formula	symmetry	theory	result
C9H12N2O4	Cc	r2SCAN+rVV10	mean Bader charge on carbon atoms 0.59 e; mean Bader charge on hydrogen atoms 0.21 e; mean Bader charge on oxygen atoms -1.26 e; mean Bader charge on nitrogen atoms -1.36 e
BiInBr6	C2	r2SCAN+rVV10	mean Bader charge on bismuth atoms 1.52 e; mean Bader charge on indium atoms 1.52 e; mean Bader charge on bromine atoms -0.51 e
SrMg2Pt4Ge4	I-42m	r2SCAN	mean Bader charge on strontium atoms 1.41 e; mean Bader charge on magnesium atoms 1.58 e; mean Bader charge on platinum atoms -1.39 e; mean Bader charge on germanium atoms 0.25 e
La10Si17	Imm2	r2SCAN	mean Bader charge on lanthanum atoms 1.40 e; mean Bader charge on silicon atoms -0.82 e
In9SnTe6	I4/m	r2SCAN+rVV10	mean Bader charge on indium atoms 0.44 e; mean Bader charge on tin atoms 0.58 e; mean Bader charge on tellurium atoms -0.76 e
Hf4NiGa	I422	r2SCAN	mean Bader charge on hafnium atoms 0.75 e; mean Bader charge on nickel atoms -1.47 e; mean Bader charge on gallium atoms -1.53 e
Hf2ZrCo2	P4/mbm	r2SCAN	mean Bader charge on hafnium atoms 1.22 e; mean Bader charge on zirconium atoms 0.84 e; mean Bader charge on cobalt atoms -1.64 e
Ba2CaF6	Immm	r2SCAN	mean Bader charge on barium atoms 1.71 e; mean Bader charge on calcium atoms 1.72 e; mean Bader charge on fluorine atoms -0.86 e
C10H18O5	C2	r2SCAN+rVV10	mean Bader charge on carbon atoms 0.39 e; mean Bader charge on hydrogen atoms 0.10 e; mean Bader charge on oxygen atoms -1.15 e
MnPd3	Fm-3m	r2SCAN	mean Bader charge on manganese atoms 0.95 e; mean Bader charge on palladium atoms -0.32 e
SrNi4P6	C2/c	r2SCAN	mean Bader charge on strontium atoms 1.38 e; mean Bader charge on nickel atoms 0.05 e; mean Bader charge on phosphorus atoms -0.27 e
Rb3SrCd2Cl9	P-3m1	r2SCAN+rVV10	mean Bader charge on rubidium atoms 0.90 e; mean Bader charge on strontium atoms 1.60 e; mean Bader charge on cadmium atoms 1.24 e; mean Bader charge on chlorine atoms -0.75 e